With PBEsol ΔSCF on r²SCAN geometries, we obtain for the complex formed by a Li atom occupying an Al lattice site and an Y atom occupying an Al lattice site in AlN (charge -2, atom: Li with 4 N at 1.99 to 2.12 Å, part of the defect) (remark: such values missed their lab check, which had only other elements) a core-level Li 1s binding-energy shift (relative to Li on Al's site at charge -2) of 0.07 eV.

With r²SCAN ΔSCF, we obtain for Na on Zn's site next to interstitial Li in wurtzite ZnO (P63mc) (charge 0, atom: Li with 3 O at 1.87 to 1.94 Å, 1 Na at 2.41 Å and 5 Zn at 2.43 to 2.52 Å, part of the defect) (remark: such values missed their lab check, which had only other elements) a core-level Li 1s binding-energy shift (relative to Li on Zn's site at charge -1) of 2.02 eV, an initial-state part of the Li 1s shift (relative to Li on Zn's site at charge -1) of 2.42 eV and a final-state (screening) part of the Li 1s shift (relative to Li on Zn's site at charge -1) of -0.40 eV.